Simulation summary

At the HSE level, F6Mg2Sr (#225) shows an energy of formation of -3.75 eV per atom.

At the r²SCAN level, B2F4O2Pb (#1) shows an energy of formation of -2.71 eV per atom.

According to r²SCAN, AgBa2O5Y (#123) has an energy of formation of -2.46 eV per atom.

According to r²SCAN, ScZrAl (P63/mmc) has an energy of formation of -0.36 eV per atom.

At the r²SCAN level, Ra2PdZrO6 (Fm-3m) shows an energy of formation of -2.52 eV per atom.

According to r²SCAN, ScZr2NbGa2 (P-3m1) has an energy of formation of -0.46 eV per atom.

At the r²SCAN level, C15 Fe2Sc shows an energy of formation of -0.16 eV per atom.

According to r²SCAN, Sr2IrH4 (I4/mmm) has an energy of formation of -0.67 eV per atom.

At the r²SCAN level, AcNiSn3 (#65) shows an energy of formation of -0.55 eV per atom.

According to r2SCAN+rVV10, Ta2BS2 (R-3m) has an energy of formation of -0.93 eV per atom.

At the r²SCAN level, CsPaB2O6 (Pmn21) shows an energy of formation of -3.00 eV per atom.

At the r2SCAN+rVV10 level, K2SnTe3 (#36) shows an energy of formation of -0.72 eV per atom.

At the r2SCAN+rVV10 level, Br2FRb (#123) shows an energy of formation of -1.48 eV per atom.

At the r²SCAN level, Mn2ThSe4 (I422) shows an energy of formation of -1.27 eV per atom.

At the r2SCAN+rVV10 level, BiInTe2 (R-3m) shows an energy of formation of -0.29 eV per atom.

At the GGA-PBE level, Ta5GeB2 (I4/mcm) shows an energy of formation of -0.59 eV per atom.

At the r2SCAN+rVV10 level, AgAsCl6Rb2 (#225) shows an energy of formation of -1.45 eV per atom.

According to r2SCAN+rVV10, Li3NaS2 (#11) has an energy of formation of -1.42 eV per atom.

At the r2SCAN+U level, CoF3 (#15) shows an energy of formation of -2.13 eV per atom. As measured, CoF3 (R-3c) has a formation enthalpy of -790 kJ/mol (298 K).

According to r²SCAN, CRu3Sc (#221) has an energy of formation of -0.30 eV per atom.

At the r²SCAN level, CaSiSr (#129) shows an energy of formation of -0.49 eV per atom.

According to r²SCAN, K2LaNb2O7 (#139) has an energy of formation of -2.94 eV per atom.

According to r2SCAN+rVV10, Mg2RuH4 (Cmcm) has an energy of formation of -0.39 eV per atom.

At the r²SCAN level, Li4P2Zn (#166) shows an energy of formation of -0.67 eV per atom.

At the r²SCAN level, L21 Au2InMn shows an energy of formation of -0.25 eV per atom.

At the r2SCAN+rVV10 level, CO5Pb3 (#33) shows an energy of formation of -1.42 eV per atom. When CO5Pb3 (Pnma) is measured, the formation enthalpy is -273 kcal/mol (298 K).

According to r²SCAN, Ti2AuIn (I4/mmm) (no spin) has an energy of formation of -0.34 eV per atom.

At the r²SCAN level, Ta2NbN3 (P-62m) shows an energy of formation of -1.36 eV per atom.

At the r²SCAN level, TlBa2TaO6 (Fm-3m) shows an energy of formation of -2.67 eV per atom.

At the GGA-PBEsol level, ZrCuGa2 (P4/mmm) shows an energy of formation of -0.48 eV per atom.

At the r2SCAN+rVV10 level, GeS (#36) shows an energy of formation of -0.20 eV per atom. In the lab, GeS (Pnma) shows a formation enthalpy of -69 kJ/mol (298 K).

At the r²SCAN level, FeGe2MnTc4 (#123) shows an energy of formation of -0.16 eV per atom.